Crystal & Space group & Theory & Result \\
\hline
La$_6$Au$_5$Sn & #65 & DFT (r2SCAN) & density of states at the Fermi level 0.69 per eV per atom \\
Hf$_3$CuSi$_3$ & #12 & DFT (r2SCAN) & optical absorption per unit volume of a small spherical particle in water between 400 and 700 nm 13 μm²/μm³; optical absorption per unit volume of a small spherical particle in water between 700 and 1350 nm 4.8 μm²/μm³ \\
SrVO$_2$(PO$_4$) & #14 & r²SCAN + spin-orbit coupling & SOC-induced valence-band spin splitting 0.00 meV; VB spin-splitting coefficient α 0.00 eV Å; spin splitting of the conduction band 0.00 meV; SOC-induced spin-splitting parameter α (conduction band) 0.00 eV Å \\
La$_3$FeSi$_3$ & #12 & DFT (r2SCAN) & electric field gradient (EFG) V$_{zz}$ at iron nuclei -0.75 ×10²¹ V/m²; asymmetry parameter of the electric field gradient at Fe 0.41 \\
GdB$_2$C$_2$ & #127 & DFT (r2SCAN) & shear modulus G 131 GPa; E-modulus 316 GPa; Poisson's ratio 0.21; density 6.44 g/cm3; K 158 GPa; universal anisotropy index A^U 0.94 \\
LaAu10Bi & Pmmm & DFT (r2SCAN) & ε″ (interband, 3 eV) 11; ε″ (interband, 5 eV) 6.1 \\
RbGdMgTe$_3$ & #63 & r²SCAN+rVV10 & ⟨μ$_{spin}$(Gd)⟩ including induced moments 7 μB \\
HfZrAu$_2$Ga$_2$ & #187 & DFT (r2SCAN) & unscreened Drude ħω_p 2.43 eV; lowest principal unscreened plasma frequency 2.11 eV; lowest plasmon frequency 13.86 eV; percentage of solar radiation absorbed by an opaque slab 49 %; visible transmittance T$_{vis}$ at a film thickness of 10 nm 17 %; hyperbolic spectral bandwidth Δ(ħω) 0.00 eV \\
Nb$_2$Ga$_3$ & #43 & DFT (r2SCAN) & average interband dielectric loss factor ε″ over the 800–2500 nm band 33 \\
Y$_8$BiAs$_3$Te$_4$ & #166 & r²SCAN+rVV10 & density of states at the Fermi level 0.37 per eV per atom \\
Ag$_8$OF$_6$ & #148 & DFT (r2SCAN) & C11 87.4 GPa; C12 77.6 GPa; C13 68.9 GPa; C33 93.5 GPa; C44 5.6 GPa; C14 2.2 GPa \\
V$_2$WFe & #123 & DFT (r2SCAN) & abs(m$_{spin}$) on V (SOC) 0.83 μB; abs(m$_{spin}$) on W (SOC) 0.30 μB; abs(m$_{spin}$) on Fe (SOC) 2.38 μB; net spin magnetisation including spin-orbit coupling 0.64 μB per formula unit \\